N12 run on KZnP, (11-20) surface slab, about 8 Å thick finished: ionization energy = 3.59 eV
GGA-PBEsol run on Ta5Cu4Ge4 in P-1, #2, Nb-on-Ta substitution (11-fold site), 1 in 10 finished: substitution energy = -0.30 eV
HSE run on CaGa4O7 in C2/c, #15, C-on-O substitution (site 1 of 4), 1 in 14 finished: lattice constant a = 13.60 Å, lattice constant b = 9.113 Å, lattice constant c = 5.600 Å, mean distance from the doped site to its 2 nearest neighbours = 1.937 Å, change in volume per atom = 2.442 %
HSE run on Sc4RhPd2Ga in R-3m, #166, In-on-Ga substitution, 1 in 4 finished: substitution energy = 0.50 eV
r²SCAN run on Hg2Zn3Se3Te2 in Cm, #8 finished: volume = 27.5 Å³ per atom
r2SCAN+D3(BJ)+SOC run on Au7Ag5 in C2/m, #12, (010) surface, 13.0 Å film (remark: doubtful: it includes the strain energy of another functional's geometry) finished: surface energy = 1.52 J/m²
GGA-PBEsol run on Zr2IrZn in P21/m, #11 finished: volume = 18.3 Å³ per atom
HSE run on Fe5Si in P4/mmm, #123 finished: magnetic moment = 2.22 μB per atom